First-principles data

Sc5Sn3 (P63/mcm)
functional: r2SCAN+rVV10
density: 5.20 g/cm³
cohesive energy: 4.72 eV/atom
states at Fermi level: 0.617 per eV per atom

In3N2Sr7(001) (Cmmm, #65)
functional: r2SCAN
surface energy: 0.62 J/m²

Al24B7N32W (P1, #1)
functional: r2SCAN
remark: the magnetic order is undecided
largest atomic moment: 0.47 μB
magnetisation: 0.02 T
lead of parallel spins over the best other order: 0.0 meV per magnetic atom

ordered Mg0.5Zn0.5SiP2(102) (I-4, #82)
functional: r2SCAN
surface energy: 0.94 J/m²

Co4Y3 (Immm, #71)
functional: r2SCAN
bulk modulus: 85 GPa

Cr10O15Sr (Cmce, #64)
functional: r2SCAN
shear modulus: 76 GPa
Young's modulus: 198 GPa

anti-CdI2-type CTa2(0001), slab: large
functional: RPBE
adsorption energy of H by RPBE: -1.113 eV

Bi2IInS4 (C2/m, #12)
functional: r2SCAN+rVV10
volume: 26.5 Å³ per atom

Ga3Hf3Nb2 (P63/mcm, #193)
functional: r2SCAN
remark: −3.29 eV and −4.14 eV on other faces
adsorption energy of N by r2SCAN: -3.45 eV

MoO4Zn (P2/c, #13)
functional: r2SCAN+U+rVV10
magnetic moment: 0.00 μB per atom

FeSbTe (P21/c)
functional: r2SCAN
calculated band gap: 0.00 eV

CPbZr2 MAX phase
functional: r2SCAN
bulk modulus: 125 GPa

KO6SrTa2(001) (P4/mmm, #123)
functional: r2SCAN+rVV10
surface energy: 1.46 J/m²

N2O2S2Se (C2/c, #15)
functional: r2SCAN+rVV10
magnetic moment: 0.00 μB per atom

CaP2Pd2(103) (I4/mmm, #139)
functional: r2SCAN+rVV10
surface energy: 1.14 J/m²

Cu3NbS2Te2 (Cmm2, #35)
functional: HSE06
calculated least direct gap: 2.20 eV
calculated band gap with spin-orbit coupling: 1.63 eV

As3SeZr2 (P4mm, #99)
functional: r2SCAN
formation energy: -1.08 eV per atom

B2Ir3Nd (P6/mmm, #191)
functional: r2SCAN
formation energy: -0.71 eV per atom

GeHgSe (P21/m, #11)
functional: r2SCAN+rVV10
shear modulus: 11 GPa
Young's modulus: 30 GPa

monoclinic O6Sr2WZn
functional: HSE06
calculated least direct gap: 4.78 eV

ordered Cd0.2Zn0.8Te (I-4, #82), neutral vacant tellurium site (VTe)
functional: r2SCAN+rVV10
change of the net moment by a vacancy: 0.00 μB

As2Co2Nd (I4/mmm, #139)
functional: r2SCAN
density: 8.29 g/cm³
energy above competing phases: 65 meV/atom
states at Fermi level: 0.38 per eV per atom

As4BiCd7P12Si8 (P1, #1)
functional: r2SCANh
magnetic moment: 0.00 μB per atom

Ba5Bi5In4 (P4nc, #104)
functional: r2SCAN+rVV10
volume: 36.4 Å³ per atom

TiOsSi (Ima2)
functional: r2SCAN
density: 10.36 g/cm³
energy above competing phases: -93 meV/atom
cohesive energy: 6.63 eV/atom
states at Fermi level: 0.28 per eV per atom

β-Mn-type Al2CMo3(111)
functional: r2SCAN+rVV10
surface energy: 2.60 J/m²

Ag2BaS4Sn (I222, #23)
functional: a fit to the RPA's screening (on r2SCAN's bands)
inverse range of the screening: 1.25 Å⁻¹

CCsNS(001) (Pnma, #62)
functional: r2SCAN
surface energy: 0.13 J/m²

LaN2Nb (R-3m, #166)
functional: HSE06
calculated band gap: 0.00 eV

HfO32Sn15 (Fmmm, #69)
functional: B3LYP
volume: 12.4 Å³ per atom

ErNd3O6 (R-3, #148)
functional: r2SCAN
remark: 4f moments left out
magnetic moment: 0.00 μB per atom

B2Co2Hf(105) (I4/mmm, #139), nonmagnetic calculation
functional: r2SCAN
work function: 4.26 eV